PBEsol gives Sc$_{\mathrm{V}}$ in A15 V$_3$Au (1-in-24 replacement) a DOS within ~0.4 eV of E$_F$ of 1.344 states/eV per atom.

HSE12s predicts that Sb$_{\mathrm{As}}$ in Ta$_4$InC$_2$As (P$\bar{6}$m2, #187) (1-in-4 replacement) has a DOS within ~0.4 eV of E$_F$ of 0.335 states/eV per atom.

HSE12s gives Sb$_{\mathrm{Bi}}$ in Nb$_5$Bi (C2/m, #12) (1-in-4 replacement) a DOS within ~0.4 eV of E$_F$ of 0.609 states/eV per atom.

r2SCAN gives Mn$_{\mathrm{Co}}^{0}$ in MnCoB$_2$ (Pmc2$_1$, #26) (32-atom host supercell) a DOS within ~0.4 eV of E$_F$ of 0.444 states/eV per atom, a spin polarisation of the electronic states near the Fermi level of -38.90 %, a M$_{tot}$ per cell of 20.53 μ_B and a maximum local spin moment of 2.349 μ_B.

HISS+SOC predicts that a neutral Zr vacancy (site 2 of 4) in HfZr4TiN6 (P3m1) (36-atom cell) has a DOS within ~0.4 eV of E$_F$ of 0.253 states/eV per atom.

r2SCAN predicts that Cr$_{\mathrm{Co}}$ in CoPt$_3$ (Pm$\bar{3}$m, #221) (1-in-8 replacement) has a DOS within ~0.4 eV of E$_F$ of 0.807 states/eV per atom, a spin polarisation of the electronic states near the Fermi level of -8.95 % and a maximum local spin moment of 3.083 μ_B.

MS-PBEl predicts that Na$_{\mathrm{Si}}$ in Zr$_2$Si (I4/mcm, #140) (12.5% Na doping) has a DOS within ~0.4 eV of E$_F$ of 0.638 states/eV per atom.

PBEsol+SOC gives Hf$_2$VC$_3$ (P$\bar{3}$m1, #164) a DOS within ~0.4 eV of E$_F$ of 0.351 states/eV per atom.

r2SCAN+SOC predicts that C$_{\mathrm{N}}^{0}$ (site 2 of 2) in Zr$_8$Ge$_2$C$_3$N$_3$ (P$\bar{3}$m1, #164) (48-atom host supercell) has a DOS within ~0.4 eV of E$_F$ of 0.278 states/eV per atom.

r2SCAN predicts that BaPdGa$_6$ (P4/mmm, #123) has a DOS within ~0.4 eV of E$_F$ of 0.297 states/eV per atom.

r2SCAN predicts that v$_{\mathrm{Sc}}^{0}$ (site 1 of 3) in Sc$_5$Te$_8$ (C2/m, #12) (26-atom host supercell) has a DOS within ~0.4 eV of E$_F$ of 0.523 states/eV per atom.

revTPSS predicts that Hf$_5$Ti$_2$C$_3$N$_4$ (R3m, #160) has a DOS within ~0.4 eV of E$_F$ of 0.274 states/eV per atom.

HSE06 gives Au$_8$Ag$_3$ (C2/m, #12) a DOS within ~0.4 eV of E$_F$ of 0.233 states/eV per atom.

HSE06 predicts that a neutral H interstitial in Mo3Ni2N (P4132) (24-atom cell) has a DOS within ~0.4 eV of E$_F$ of 0.372 states/eV per atom.

HSE06 gives a neutral La-on-Sn antisite in La5AgSn2 (I4/mmm) (32-atom cell) a DOS within ~0.4 eV of E$_F$ of 0.895 states/eV per atom.

HSE06 predicts that Y$_2$Pd$_2$Ga (P4/mbm, #127) has a DOS within ~0.4 eV of E$_F$ of 0.452 states/eV per atom.

r2SCAN predicts that Ru$_{\mathrm{Mo}}$ in MoP$_2$ (Cmc2$_1$, #36) (1-in-12 replacement) has a DOS within ~0.4 eV of E$_F$ of 0.172 states/eV per atom.

PBEsol gives Zr8Sn3SiGe4 (Cm) a DOS within ~0.4 eV of E$_F$ of 0.357 states/eV per atom and an alloy formation enthalpy from the Pmc21 parent compounds Zr$_2$SiGe and Zr$_2$SnGe of 2.473 meV/atom.

r2SCAN gives Pb$_{\mathrm{Al}}$ in Cu$_7$Al (Fm$\bar{3}$m, #225) (1-in-4 replacement) a DOS within ~0.4 eV of E$_F$ of 0.277 states/eV per atom.

LDA predicts that Zn$_{\mathrm{i}}^{0}$ in Cr$_4$ZnGaS$_8$ (I$\bar{4}$m2, #119) (28-atom host supercell) has a DOS within ~0.4 eV of E$_F$ of 0.333 states/eV per atom, a spin polarisation of the electronic states near the Fermi level of 17.47 %, a M$_{tot}$ per cell of 24.48 μ_B and a maximum local spin moment of 3.401 μ_B.

r2SCAN predicts that a neutral Nb vacancy in NbCuSe2 (P63mc) (32-atom cell) has a DOS within ~0.4 eV of E$_F$ of 0.247 states/eV per atom.

AM05 predicts that Al$_{\mathrm{Ag}}^{0}$ in BaAgAlGe$_2$ (I$\bar{4}$m2, #119) (25-atom host supercell) has a DOS within ~0.4 eV of E$_F$ of 0.393 states/eV per atom.

HSE06 predicts that Au$_8$Cu$_7$Mo (I4/mmm, #139) (intermediate pair configuration) has a DOS within ~0.4 eV of E$_F$ of 0.297 states/eV per atom.

r2SCAN gives v$_{\mathrm{Sb}}^{0}$ in Hf$_3$Ti$_7$Ga$_3$Sb$_3$ (P$\bar{6}$2m, #189) (32-atom host supercell) a DOS within ~0.4 eV of E$_F$ of 0.815 states/eV per atom.

AM05 gives Ta$_{\mathrm{Y}}$ in YPd$_7$ (Fm$\bar{3}$m, #225) (1-in-4 replacement) (remark: doubtful) a DOS within ~0.4 eV of E$_F$ of 1.038 states/eV per atom.

BLYP predicts that Sb$_{\mathrm{Mo}}$ in TiMoN (P4/nmm, #129) (1-in-8 replacement) has a DOS within ~0.4 eV of E$_F$ of 0.576 states/eV per atom.

r2SCAN gives P$_{\mathrm{C}}$ (site 1 of 3) in Nb$_6$C$_3$N (R3, #146) (1-in-12 replacement) a DOS within ~0.4 eV of E$_F$ of 0.414 states/eV per atom.

HSE06 predicts that v$_{\mathrm{Al}}^{0}$ in NbRu$_3$Al$_2$ (P4/mmm, #123) (24-atom host supercell) has a DOS within ~0.4 eV of E$_F$ of 0.391 states/eV per atom.

r2SCAN+rVV10 gives Cl$_{\mathrm{Te}}$ (site 1 of 7) in TiMo$_3$STe$_7$ (Pm, #6) (1-in-14 replacement) a DOS within ~0.4 eV of E$_F$ of 0.536 states/eV per atom.

r2SCAN gives Sr substituting for La in Mg9LaY2 (R-3m) (1 in 4) a DOS within ~0.4 eV of E$_F$ of 0.792 states/eV per atom.

LDA predicts that Al$_{\mathrm{Ti}}$ in A15 Ti$_3$Ir (Pm$\bar{3}$n, #223) (1-in-24 replacement) has a DOS within ~0.4 eV of E$_F$ of 1.300 states/eV per atom.

r2SCAN+D3(BJ)-ATM+SOC predicts that Re$_{\mathrm{Mo}}$ in TiMoSi (Pnma, #62) (1-in-8 replacement) has a DOS within ~0.4 eV of E$_F$ of 0.517 states/eV per atom.